DFT results

intermediate in the gas-phase exchange of ligands between TaBr5 and AlI3 to give TaBr4I and AlBrI2, singlet, with both the old and the new bonds by ωB97X-D3(BJ) => d(Ta–Br) for the bond broken by the reaction 2.71 Å, Mayer bond order of the Ta–Br bond broken in the reaction 0.57, d(Al–I) for the bond broken by the reaction 2.58 Å, Mayer bond order of the Al–I bond broken in the reaction 0.74, Ta–I distance (bond formed in the reaction) 2.87 Å, Mayer bond order of the Ta–I bond formed in the reaction 0.69
intermediate in the gas-phase exchange of ligands between TaBr5 and AlH(CH3)2 to give TaHBr4 and Al(CH3)2Br, singlet, with both the old and the new bonds by ωB97X-D3(BJ) => d(Ta–Br) for the bond broken by the reaction 2.68 Å, Mayer bond order of the Ta–Br bond broken in the reaction 0.61, d(Al–H) for the bond broken by the reaction 1.73 Å, Mayer bond order of the Al–H bond broken in the reaction 0.34, Ta–H distance (bond formed in the reaction) 1.87 Å, Mayer bond order of the Ta–H bond formed in the reaction 0.55
insertion reaction TaBr5 + SiCl2 → Ta(SiBrCl2)Br4 in the gas phase by ωB97X-D3(BJ) (remark: the bond is only partly broken in the product) => tantalum–bromine distance across the broken bond in the product 2.89 Å, MBO of the broken Ta–Br bond in the product 0.39, Ta–Si internuclear separation for the product's new bond 2.57 Å, MBO(Ta–Si) for the new bond in the product 0.85, Si–Br internuclear separation for the product's new bond 2.28 Å, MBO(Si–Br) for the new bond in the product 0.95